crystal	space group	functional	enthalpy of formation [eV/atom]
monoclinic P₂Se₆TlY	P2₁, #4	r²SCAN	-0.77
Fe5Ga2Si	I4/mmm	r²SCAN	-0.12
rhombohedral AgCNSe	R3m, #160	r²SCAN	0.33
BeGeSb2	I-42d	r2SCAN+rVV10	0.01
orthorhombic BaGd₂ZnO₅ (barium gadolinium zinc oxide)	Pnma, #62	r²SCAN	-3.09
monoclinic MgScAlO₄ (magnesium scandium aluminum oxide)	P2₁/m, #11	r2SCAN+rVV10	-3.45
orthorhombic C₄H₆O₂N₄	Cmcm, #63	r2SCAN+rVV10	-0.43
orthorhombic Sc-Zr-Co compound Sc₂ZrCo	Pnma, #62	r²SCAN	-0.13
triclinic AuCl₄₈Cs₈K₈Pb₁₅	P1, #1	r2SCAN+rVV10	-1.75
orthorhombic Pt-Sn-Bi compound Pt₃SnBi₂	Cmcm, #63	r2SCAN+rVV10	-0.37
monoclinic Gd₂W₄O₁₅ (gadolinium tungsten oxide)	P2₁/c, #14	BEEF-vdW	-2.58
zinc blende BePo	-	r²SCAN	-0.13